DFT (PBEsol) run on LaCu₃Ge₂ (101̄0) surface in P6₃/mmc, 3.5 Å slab finished: surface energy = 1.38 J/m^2
DFT (PBEsol) run on ThCd₂ (101̄1) surface in P6/mmm, 13.3 Å slab finished: surface energy = 1.09 J/m^2
DFT (PBEsol) run on HfCoPt₂ (100) surface in I4/mmm, 7.8 Å slab finished: surface energy = 2.64 J/m^2
r2SCAN+D4 run on InAl₂As₃ (010) surface in Cc, 12.3 Å slab finished: surface energy = 0.83 J/m^2
DFT (PBEsol) run on Cs₂SnCl₄Br₂ (100) surface in I4/mmm, 7.5 Å slab finished: surface energy = 0.09 J/m^2
DFT (r2SCAN) run on VNiGe (010) surface in Pnma, 5.4 Å slab finished: surface energy = 2.10 J/m^2
DFT (LDA) run on Ti2RhNiSb2 in R3m, (11-20) surface, 8.4 Å film (remark: doubtful: it includes the strain energy of another functional's geometry) finished: surface energy = 1.66 J/m^2
PET-OMat-S (machine-learned potential) run on GaGe₂Bi (110) surface in I4̄2d, 6.4 Å slab finished: surface energy = 0.47 J/m^2
hybrid DFT (HSE06) run on AgCuF₆ (112̄0) surface in R3̄, 7.9 Å slab (remark: doubtful: it includes the strain energy of another functional's geometry) finished: surface energy = 0.56 J/m^2
DFT (r2SCAN) run on MgLa₂Co₂ (010) surface in Immm, 8.6 Å slab finished: surface energy = 0.95 J/m^2
DFT (PBEsol) run on Au₂Ga₂Sb (0001) surface in P6₃/mmc, 19.2 Å slab finished: surface energy = 0.70 J/m^2
WC run on ZnGePAs (010) surface in Cc, 3.9 Å slab (remark: doubtful: it includes the strain energy of another functional's geometry) finished: surface energy = 0.64 J/m^2
HSE12s run on HfFe₄Ge₂ (100) surface in P4₂/mnm, 10.4 Å slab (remark: doubtful: it includes the strain energy of another functional's geometry) finished: surface energy = 1.33 J/m^2
DFT (r2SCAN) run on BaPdIn (110) surface in C2/m, 8.8 Å slab finished: surface energy = 0.82 J/m^2
DFT (r2SCAN) run on Fr2Te3 in Cmc21, (110) surface, 6.9 Å film finished: surface energy = 0.14 J/m^2
hybrid DFT (HSE06) run on CaNiSiGe₂ (100) surface in I4mm, 4.2 Å slab (remark: doubtful: it includes the strain energy of another functional's geometry) finished: surface energy = 0.93 J/m^2
DFT (PBEsol) run on Mg₃Pd₂In (110) surface in P4/mmm, 4.4 Å slab finished: surface energy = 1.06 J/m^2
hybrid DFT (HSE06) run on CoAsTe (001) surface in P2₁3, 8.9 Å slab finished: surface energy = 0.89 J/m^2
r2SCAN+rVV10 run on CrCu₈ (100) surface in I4/mmm, 7.6 Å slab finished: surface energy = 2.12 J/m^2
hybrid DFT (HSE06) run on PbO2 in Pnnm, (100) surface, 12.5 Å film (remark: doubtful: it includes the strain energy of another functional's geometry) finished: surface energy = 0.84 J/m^2
DFT (r2SCAN) run on V₅CoPt₄ (110) surface in P4/mmm, 7.5 Å slab finished: surface energy = 2.84 J/m^2
DFT (r2SCAN) run on CsMoTeO₆ (112̄0) surface in P312, 5.4 Å slab finished: surface energy = 0.31 J/m^2
DFT (PBEsol) run on AgH₃NBr (010) surface in P2₁/m, 11.8 Å slab finished: surface energy = 0.11 J/m^2
DFT (r2SCAN) run on BaAgSb (100) surface in I4₁md, 4.7 Å slab finished: surface energy = 0.64 J/m^2
hybrid DFT (HSE06) run on Ge₂Si₇C (112̄0) surface in R3m, 5.6 Å slab (remark: doubtful: it includes the strain energy of another functional's geometry) finished: surface energy = 1.13 J/m^2
DFT (LDA) run on Ag₂SiSeTe₂ (010) surface in Cmc2₁, 3.7 Å slab (remark: doubtful: it includes the strain energy of another functional's geometry) finished: surface energy = 0.31 J/m^2
hybrid DFT (HSE06) run on Mg₂Pd (101) surface in I4/mcm, 10.5 Å slab (remark: doubtful: it includes the strain energy of another functional's geometry) finished: surface energy = 1.05 J/m^2
r2SCAN+rVV10 run on Fe₃Ni (0001) surface in R3̄m, 4.0 Å slab finished: surface energy = 2.94 J/m^2
DFT (r2SCAN) run on Hg₅Se₂Te₃ (100) surface in I4̄m2, 6.8 Å slab finished: surface energy = 0.18 J/m^2
hybrid DFT (HSE06) run on Ru₂CoNi₂Al₅ (110) surface in P4mm, 4.2 Å slab (remark: doubtful: it includes the strain energy of another functional's geometry) finished: surface energy = 2.34 J/m^2
DFT (PBEsol) run on ZrPt5Zn4 in P4/mmm, (110) surface, 4.1 Å film finished: surface energy = 1.76 J/m^2
hybrid DFT (HSE06) run on Ba₃Cu₂Si₄ (001) surface in C2/m, 8.7 Å slab (remark: doubtful: it includes the strain energy of another functional's geometry) finished: surface energy = 0.94 J/m^2